DFT results

crystal & symmetry & method & result \\
\hline
monoclinic cesium thallium palladium sulfide (CsTlPdS$_{2}$) & Cm & HSE06 & D$_{calc}$ 5.928 g/cm3; ⟨d$_{NN}$⟩ 2.722 angstrom; mean Tl–neighbor distance (17 nearest neighbors) 3.882 angstrom \\
TiGaSb & P4/nmm & PBEsol+DMFT & maximum long-time d-shell magnetic moment in the paramagnetic phase 0.264 Bohr magnetons; maximum short-time (τ = 0) d-shell moment 1.663 Bohr magnetons; m*/m$_{band}$ 1.203 \\